GGA-PBE predicts that LiBiS₂ (lithium bismuth sulfide) (No. 166) has a mean electronic relative permittivity of 9.576 and a long-wavelength refractive index (mean over directions) of 3.095.

GGA-PBEsol gives Mg₆As₃P (No. 166) (remark: doubtful) a mean electronic relative permittivity of 9.615 and a long-wavelength refractive index (mean over directions) of 3.101.